First-principles data

formula; symmetry; case; method; remark; result
Au3Co2Ti3; P-62m, no. 189; -; PBEsol+DMFT; -; "maximum dynamically screened moment of a d shell in the paramagnetic state 0.147 μ_B; maximum instantaneous local moment of a d shell 1.632 μ_B; quasiparticle mass renormalization 1.226"
CuRh5Mn2; I4/mmm, no. 139; -; PBEsol+DMFT; not the ground state; "maximum dynamically screened moment of a d shell in the paramagnetic state 3.309 μ_B; maximum instantaneous local moment of a d shell 3.552 μ_B"
CrPt5; P4/mmm; +1% biaxial strain in the (001) plane; PBEsol+DMFT; -; "maximum dynamically screened moment of a d shell in the paramagnetic state 1.378 μ_B; maximum instantaneous local moment of a d shell 2.484 μ_B; quasiparticle mass renormalization 1.497"
BaNiO3; P63mc; +2.25% biaxial strain in the (0001) plane; PBEsol+DMFT; -; "maximum dynamically screened moment of a d shell in the paramagnetic state 0.000 μ_B; maximum instantaneous local moment of a d shell 1.183 μ_B"